According to r2SCAN+rVV10, PuB2O6 [C2] has a ⟨V_Bader⟩(Pu) of 14.2 Å3, a ⟨V_Bader⟩(B) of 1.5 Å3 and a ⟨V_Bader⟩(O) of 15.9 Å3.